DFT results

[r²SCAN] Ba2AgIn4Sn3 in P-4m2: theoretical band-gap energy = 0.00 eV
[HSE06] LiPrGe in P-62m (remark: 4f levels left out): theoretical band-gap energy = 0.00 eV
[HSE06] Au2PbP2 in Cmcm: theoretical band-gap energy = 0.00 eV
[r²SCAN] KNa3MoO5 in C2/m: theoretical band-gap energy = 3.43 eV
[HSE06] NaCoCrF6 in P-31c: theoretical band-gap energy = 5.22 eV
[r²SCAN] GdCu2Ge2 in I4/mmm: theoretical band-gap energy = 0.00 eV
[r²SCAN] NaTl3Cu4Te2O12 in C2/m: theoretical band-gap energy = 1.24 eV
[HSE06] ordered CaSe0.5S0.5 in R-3m: theoretical band-gap energy = 3.08 eV
[HSE06] Fe(SeO3)2 in P21/c: theoretical band-gap energy = 1.14 eV
[HSE06] SrGe2S5 in Fd-3m: theoretical band-gap energy = 3.28 eV
[HSE06] Fr2RbPuCl6 in Fm-3m: theoretical band-gap energy = 3.77 eV
[HSE06] CsLaTeBr2 in Cmcm: theoretical band-gap energy = 1.79 eV
[HSE06] RbKCuF4 in Cmcm: theoretical band-gap energy = 2.88 eV
[HSE06] Li3Ra2TaN4 in C2/c: theoretical band-gap energy = 3.14 eV
[HSE06] CsSrScBr6 in P-31c: theoretical band-gap energy = 4.97 eV
[HSE06] K2Rh3S4 in Fmmm: theoretical band-gap energy = 1.19 eV